Calculated properties

compound & space group & case & method & V/N [A^3/atom] \\
\hline
TmZnSn & P63/mmc & - & MACE-MPA-0 (machine-learned potential) & 22.2 \\
ordered Ba0.2Ca0.8Te0.6Se0.4 & Cm & +1.2% biaxial strain parallel to (010) & DFT-HSE06 & 32.5 \\
In3Al3P5Sb & P3m1 & -3% biaxial strain in the (10-10) plane & MACE-MPA-0 (machine-learned potential) & 23.9 \\
double perovskite MgLa2GeO6 & - & - & DFT-r2SCAN & 11.7 \\